Crystal	System	Functional	Remark	Result
bare Ru(0001) surface	C atom (bonded to 3 H and Hf, and to 2 Ru of the surface) of intact adsorbed HfCp2Me2, coverage 0.99 per nm²	PBEsol ΔSCF on r2SCAN+rVV10 geometries	not checked against measurements; partly dissociated, with a bond stretched by over 18%	core-level C 1s binding-energy shift (relative to C bonded to 3 H and Hf in gaseous HfCp2Me2, after adding the adsorbate-free surface's work function) 1.38 eV
amorphous SiO2 with 4.1 OH per nm²	C atom (in a molecule with no bond to the surface; bonded to 3 H and N; one of 10 alike) of intact adsorbed Ta(NMe2)5, coverage 0.69 per nm²	PBEsol ΔSCF on r2SCAN+rVV10 geometries	not checked against measurements; one small patch, and a learned potential made the glass; the surface is metastable, as it has a lower form; at best metastable, as a reacted form is lower	core-level C 1s binding-energy shift (relative to C bonded to 3 H and N in gaseous Ta(NMe2)5) -0.16 eV
bare, unpassivated (001) surface of the monoclinic polymorph of HfO$_{2}$	C atom (in C3H10NSi; bonded to 3 H and Si; one of 3 alike) of reacted SiMe3(NHSiMe3) (split into C3H10NSi (on Hf) and C3H9Si (on O)), coverage 0.95 per nm²	HSE06 ΔSCF on r2SCAN+rVV10 geometries	not checked against measurements; the surface is metastable, as it has a lower form; other products may be lower	core-level C 1s binding-energy shift (relative to C bonded to 3 H and Si in gaseous SiMe3(NHSiMe3)) -0.51 eV